Calculated properties

## hexagonal Ga₂Sr in P6/mmm, #191
DFT (r2SCAN) results
D_calc: 4.90 g/cm3
cohesion energy: 3.09 eV/atom
DOS at EF: 0.385 per eV per atom

## +1%-strained H₃CO–Si–CH₂–Si(O)(O)–Br dimer structure
DFT (PBE) results
steric and strain contribution to the energy: 1.42 eV per dimer
electron removal energy: 4.64 eV

## orthorhombic TcThSi in Pnma, #62
DFT (r2SCAN) results
D_calc: 10.15 g/cm3
energy above the convex hull of competing phases: -10 meV/atom
cohesion energy: 6.27 eV/atom
DOS at EF: 0.73 per eV per atom

## trigonal Hf₂PdS₆ in P3̄m1, #164
r2SCAN+rVV10 results
calculated energy gap: 0.9 eV

## tetragonal Sn₂RbCl₅ in I4/mcm, #140
r2SCAN+rVV10 results
ΔHf: -1.5 eV/atom

## tetragonal TlIrRuP₂ in I4̄m2, #119
a learned potential, which relaxed it where DFT didn't results
average atomic volume at the MLIP-relaxed geometry: 19.56 Å3/atom
formation energy of the structure optimised solely with a machine-learnt potential: -0.315 eV/atom
energy above the hull after geometry optimization with a machine-learning force field alone: 165 meV/atom

## rhombohedral HfNa₂Cl₆ in R3̄, #148
r2SCAN+rVV10 results
D_calc: 3.18 g/cm3
energy above the convex hull of competing phases: 8 meV/atom
cohesion energy: 4.06 eV/atom

## Ti2In2N in P-3m1
DFT (r2SCAN) results
net spin moment: 0.0 μB per atom

## hexagonal AlRuU in P6̄2m, #189
DFT (PBE) results
site magnetic moment (max.): 1.53 μ_B
magnetisation μ0M: 0.37 T
magnitude of the spin polarisation of the Fermi-level density of states: 56 %
ferromagnetic stabilization energy relative to the lowest competing magnetic order: 32 meV per magnetic atom

## Li2TiCl6 in P-31m
r2SCAN+rVV10 results
D_calc: 2.41 g/cm3
energy above the convex hull of competing phases: -3 meV/atom
cohesion energy: 3.78 eV/atom

## RbMgF3 in P63/mmc
DFT (r2SCAN) results
D_calc: 3.49 g/cm3
energy above the convex hull of competing phases: 84 meV/atom
cohesion energy: 4.48 eV/atom

## Σ5(310) grain boundary of molybdenum doped with two carbon atoms
VASP (PBEsol) results
boundary energy σGB: -1.16 J/m2
embrittlement energy: -0.183 eV per solute
grain boundary excess length: 0.433 Å